Si(100)-(2×1), with one H on each dimer atom, etch step (*Ge)(*Si)(*SiH)SiH + F2(g) → (*Ge)(*Si)SiHF + *SiHF (F2 breaking the Si-Si dimer bond; Ge in place of one of the site's Si neighbours), 1.18 nm² cell; r2SCAN+rVV10; zero-point correction to the reaction energy (from the separated reactants to the product) 0.09 eV
clean Si(001)-2×1, reaction H2O(g) → OH* + H* (dissociative adsorption; OH goes to the Si atom and H to the Ge atom) at neighbouring atoms of two dimers in one row (bare Si and bare Ge), 2.36 nm² cell; r2SCAN+rVV10 (remark: the path was followed in a higher electronic state); zero-point correction to the reaction energy (from the separated reactants to the product) 0.01 eV